Simulation summary

Formula	Space group	Case	Theory	Result
orthorhombic WMoCuAl<sub>5</sub>	Cmmm	neutral point defect V<sub>Cu</sub>, biaxial ε<sub>∥</sub> = +1.5%, (110) plane in the ordered lattice's basis, cell size 32 atoms	GGA-PBE	electronic density of states near the Fermi level (within about 0.4 eV) 0.212 states/eV per atom
tetragonal HfZrGe<sub>2</sub>O<sub>8</sub>	I-4	-	GGA-PBE	atomic volume 10.7 A^3/atom